{"formula": "reaction of HfI4 with CH3SH to form Hf(CH3S)I3 and HI in the gas phase", "xc": "PW6B95-D3(BJ)//ωB97X-D3(BJ)", "remark": "the same calculation in ωB97M-V missed its lab check on transition metals' reaction enthalpies", "enthalpy of reaction at 298 K [kJ mol⁻¹]": 45.9}
{"formula": "O solute at the Σ5 (310)[001] STGB in bcc W", "case": "interstitial dopant, areal concentration 6.3×10¹⁸ m⁻²", "xc": "PBEsol + Landauer transport", "remark": "the same calculation in r2SCAN missed its lab check on pure metals' clean boundaries; the solute changed the boundary's structure; may not be converged", "increase in resistance-area product over the clean boundary [fΩ m²]": 0.76, "RA product [fΩ m²]": 1.79, "average electron reflection coefficient [%]": 63.0, "ballistic Landauer conductance per unit area [×10¹⁵ S/m²]": 0.3520}
{"formula": "a rearranged form of bare monoclinic ZrO2(001), after replacing 5.6 O per nm² by 2 Br each", "case": "1.07 nm² cell", "xc": "r2SCAN+rVV10", "remark": "a rebuilt layer, which a real surface needn't reach", "change in vacuum level on surface modification, aligned to the potential in the slab interior [eV]": 0.71}
{"formula": "hydroxylated m-HfO2(-111) (2.3 terminal OH and 2.3 μ-OH per nm²)", "case": "band of the symmetric Ga-C stretch of CH2 bonded to C and Ga (2 modes per cell) at the reacting site after the step O-H* + GaEt3 → O-GaEt2* + C2H6, slab model with a cell area of 1.3 nm²", "xc": "DFT (PBEsol)", "remark": "such values missed their lab check in r2SCAN+rVV10; the product may have lower forms; less sure, as it couples to atoms that were held", "harmonic vibrational frequency (intensity-weighted average) [1/cm]": 493}
{"formula": "(111)-oriented CoSi2 with a bare surface ending in the atomic planes Si, Co, Si", "case": "I atom (bonded to Si, and to Co of the surface) of intact adsorbed SiI4, coverage 0.91 × 10¹⁴ cm⁻²", "xc": "r2SCAN ΔSCF on r2SCAN+rVV10 geometries", "remark": "not checked against measurements; at best metastable, as a reacted form is lower", "ΔBE(I 3d5/2) vs. I bonded to Si in SiI4(g) (adsorbate-free surface work function Φ added) [eV]": -1.16, "I 3d5/2 BE shift, initial-state part (adsorbate-free surface WF added, reference: I bonded to Si in gas-phase SiI4) [eV]": 1.47, "electronic relaxation part of the work-function-corrected iodine 3d5/2 XPS shift vs. I attached to Si in SiI4 vapour (Φ of the adsorbate-free surface added) [eV]": -2.63}
{"formula": "amorphous mixed oxide of indium, gallium and zinc in the atomic proportions 1:3:6", "case": "Zn atom (neighbours O at 1.87, 1.90, 1.97 and 2.29 Å; nearest metal Ga at 2.91 Å), non-defective cell, melt-quench realization 5", "xc": "LAK ΔSCF on r2SCAN geometries", "remark": "not checked against measurements; a learned potential made the glass", "Zn 2p core-level binding energy shift relative to the Zn average in the defect-free film [eV]": 0.46}
{"formula": "low-density non-crystalline InGaZnO4 (mass density 5.24 g/cm³)", "case": "O atom (bonded to 2 In, 1 Ga and 1 Zn; 2.61 Å from the defect) at an O vacancy with one H 2.5 Å away (charge -1; as H on metal; the missing O was bonded to 2 In and 2 Zn; the metals nearest to the vacant site are In at 1.7 Å, Zn at 1.8 Å, In at 2.1 Å, Zn at 2.3 Å and Ga at 3.4 Å)", "xc": "HSE06 on r2SCAN geometries", "remark": "such values missed their lab check; a learned potential made the glass; it may ionize in a larger cell; metals trap two of the electrons, and in HSE06 such forms are almost never as stable as charge +1", "¹⁷O NMR quadrupolar coupling parameter C_Q [MHz]": -3.29}
{"formula": "HfZrO4", "sg": "Pc", "case": "C on O's site next to Y on Zr's site, an ordered alloy, in its lowest form at each charge", "xc": "hybrid DFT (HSE06)", "remark": "its two charges lie on unlike sites or axes; not checked against measurements", "(2+/+) defect level above the top of the valence band [eV]": 3.00, "pressure coefficient of ε(+2/+1) − EV [meV/GPa]": -17, "pressure coefficient of the depth of the (+2/+1) charge transition level below the conduction band edge [meV/GPa]": 28}